DFT results

one-shot HSE06 on r2SCAN+rVV10 orbitals and geometries gives a free-standing (101) film of 8 cation layers cut from polar orthorhombic (Pca21) Hf0.5Zr0.5O2 (polar axis c, Hf and Zr in alternate planes, with 1 × (O replaced by NH) on each face per 37 Å² cell) (remark: this method missed its lab check; sensitive to the arrangement of H; the k-mesh can miss a band edge) a bulk-referenced IP on the positive side of the polarization of 6.15 eV and an ionisation energy from the bulk band edge (polarisation's negative face) of 7.74 eV.
one-shot HSE06 on r2SCAN+rVV10 orbitals and geometries predicts that a t-ZrO2 (101) slab in vacuum (P42/nmc, 5 cation layers) (Miller indices referred to a 3.6 × 3.6 × 5.2 Å cell, 5 H2O adsorbed per 45 Å² surface cell on each side) (remark: this method missed its lab check; some molecules are loosely bound and turn easily; sensitive to the arrangement of H; the k-mesh can miss a band edge) has an ionization energy from the bulk VBM at the surface with the higher vacuum level of 7.30 eV and an IP (bulk VBM, lower-vacuum-level side) of 6.09 eV.
one-shot HSE06 on r2SCAN+rVV10 orbitals and geometries gives a free-standing (100) film of 6 cation layers cut from monoclinic (P21/c) HfO2 (with 1 HF taken up on each face per 27 Å² cell) (remark: this method missed its lab check; sensitive to the arrangement of H; the k-mesh can miss a band edge) an ionisation energy from the bulk band edge (mean of both faces) of 9.04 eV.